With HSE06, we obtain for Ni3Zn2Al [#65] an E_f of -0.4 eV per atom.

With HSE06, we obtain for YCo2Zn [#160] (remark: doubtful) an E_f of -0.2 eV per atom.